Calculated properties

r2SCAN+rVV10 gives a surface Al atom (bonded to 4 O, and to N of the adsorbate; 1.6 Å below the adsorbate-free surface's top heavy atom) beside intact adsorbed pyridine on α-Al2O3(0001) after hydroxylation, with 5.1 OH/nm² in terminal and 5.1 OH/nm² in bridging positions (θ = 0.73 nm⁻²) (remark: a bond of the surface opens) a shortest Al–O bond length of 1.75 Å, a largest bonded Al–O distance of 1.96 Å and a substrate–adsorbate bond distance d(Al–N) of 2.01 Å.